DFT results

Compound  Symmetry  System  Method  Cell volume per atom [Å^3/atom]
SrNiCu2 intermetallic  R-3m  -  SCAN  19
WInAl2 intermetallic  I4/mmm  -  DFT (PBEsol)  17
Al5As2Sb3  R3m  -  hybrid DFT (HSE06)  27
MgYCu4 intermetallic  F-43m  -  HSE12s  16
TiSi3C4  P3m1  at p = 7.5 GPa  PET-OMAD-S (machine-learned potential)  11
CdHg2ZnTe4 (cadmium mercury zinc telluride)  P-4m2  -2% (110) biaxial strain  PET-OMat-S (machine-learned potential)  34
SrInAlGe2 (strontium indium aluminum germanide)  P3m1  -  HISS  25
NaCaCdBi intermetallic  F-43m  -  HSEsol  28